DFT results

LuHBrI (space group P3m1) | rev-vdW-DF2 | total energy with respect to the P$\bar{3}$m1 configuration with 10% unlike-atom pairs 0.125 meV/atom